Calculated properties

LAK on r2SCAN geometries predicts that an O atom (bonded to 2 In and 1 Ga; 2.83 Å from the defect) at an O vacancy holding one H (charge -1; as H on metal; the missing O was bonded to 1 In and 2 Ga; nearest metals Ga at 1.7 Å, In at 2.0 Å, Ga at 3.0 Å, Ga at 3.5 Å and Ga at 3.5 Å) in a-InGaO (In:Ga = 1:1) (remark: such values missed their lab check; a learned potential made the glass; it may ionize in a larger cell; metals trap two of the electrons, and in HSE06 such forms are almost never as stable as charge +1; includes a lasting rearrangement of the glass) has a quadrupole coupling C_Q of ¹⁷O of 5.42 MHz.

ωB97X-D3(BJ) predicts that TS(RhCl(CO) + HF → RhHClF(CO), gas-phase oxidative addition) (triplet path) has a F-H distance (breaking bond) of 1.52 Å, a F-H Mayer bond order (breaking bond) of 0.20, a Rh-F distance (forming bond) of 2.04 Å, a Rh-F Mayer bond order (forming bond) of 0.53, a Rh-H distance (forming bond) of 1.53 Å and a Rh-H Mayer bond order (forming bond) of 0.72.

HSE06 ΔSCF on r2SCAN geometries gives an O atom (neighbours Ga at 1.91 Å (which has 5 O), Zn at 2.01 Å (5 O), Zn at 2.06 Å (4 O), Zn at 2.07 Å (4 O); 2.72 Å from the defect) at an O vacancy (charge 0; the missing O was bonded to 2 Ga and 1 Zn; nearest metals Ga at 1.5 Å, Ga at 1.6 Å, Zn at 2.3 Å, Zn at 3.3 Å and Ga at 3.6 Å) in a-GaZnO (Ga:Zn = 1:1) (remark: not checked against measurements; a learned potential made the glass) a core-level O 1s binding-energy shift (relative to its element's mean in the defect-free film) of -0.47 eV.

ωB97M-V//ωB97X-D3(BJ) predicts that gaseous RuO(CH2CHCHCH2)(CO)2 has a ground-state spin multiplicity of 1.